Simulation summary

Calculations on a neutral As antisite on the In site (As_In) in In2AlAs3 (I-4m2, No. 119) (30-atom simulation cell) with PBE yield a mean outward displacement of first-shell atoms from the defect site of -0.018 Å and a maximum atomic displacement in the host lattice of 0.031 Å. Calculations on the neutral Pd vacancy (V_Pd) in PtPdGe2 (Pmn21, No. 31) (32-atom simulation cell) with PBE yield a mean outward displacement of first-shell atoms from the defect site of -0.081 Å and a maximum atomic displacement in the host lattice of 0.221 Å. With PBEsol, we obtain for the neutral Ti vacancy (V_Ti) (site 2 of 3) in Ti3CoAl4 (P3m1, No. 156) (32-atom simulation cell) a mean outward displacement of first-shell atoms from the defect site of -0.030 Å and a maximum atomic displacement in the host lattice of 0.486 Å. Calculations on a neutral Sc antisite on the In site (Sc_In) (site 2 of 3) in ScIn3O6 (R3, No. 146) (30-atom simulation cell) with PBE yield a mean outward displacement of first-shell atoms from the defect site of -0.059 Å and a maximum atomic displacement in the host lattice of 0.073 Å. Calculations on a neutral Fe vacancy in NaFeAs (P4/nmm) (24-atom cell) with PBEsol (remark: doubtful) yield a mean outward displacement of first-shell atoms from the defect site of -0.091 Å and a maximum atomic displacement in the host lattice of 0.131 Å. With PBEsol, we obtain for a neutral Br antisite on the I site (Br_I) in Rb2BrI (P4/mmm, No. 123) (32-atom simulation cell) a mean outward displacement of first-shell atoms from the defect site of -0.097 Å and a maximum atomic displacement in the host lattice of 0.100 Å. Calculations on the neutral Si vacancy (V_Si) (next to 4 Ge, 1 Si and 5 W) in WGeSi (Pm, No. 6) (24-atom simulation cell) with PBE yield a mean outward displacement of first-shell atoms from the defect site of -0.026 Å and a maximum atomic displacement in the host lattice of 0.200 Å. With PBE, we obtain for the neutral Ga vacancy (V_Ga) in Ta6GaPb (Pm-3, No. 200) (32-atom simulation cell) a mean outward displacement of first-shell atoms from the defect site of 0.114 Å and a maximum atomic displacement in the host lattice of 0.130 Å. Calculations on the neutral F vacancy (V_F) in rubidium hexafluoroarsenate(V) (R-3, No. 148) (24-atom simulation cell) with r²SCAN yield a mean outward displacement of first-shell atoms from the defect site of -0.042 Å and a maximum atomic displacement in the host lattice of 0.193 Å. With PBE, we obtain for the neutral Si vacancy (V_Si) in Sn7Si (P-43m, No. 215) (32-atom simulation cell) a mean outward displacement of first-shell atoms from the defect site of -0.515 Å and a maximum atomic displacement in the host lattice of 0.515 Å. Calculations on a neutral O vacancy (next to 3 Sc and 1 Zn) in ScZnGaO4 (R3m) (28-atom cell) with LDA yield a mean outward displacement of first-shell atoms from the defect site of -0.067 Å and a maximum atomic displacement in the host lattice of 0.428 Å. With PBEsol, we obtain for the neutral Al vacancy (V_Al) (14-fold site) in YFe4Al8 (I4/mmm, No. 139) (26-atom simulation cell) a mean outward displacement of first-shell atoms from the defect site of -0.010 Å and a maximum atomic displacement in the host lattice of 0.198 Å.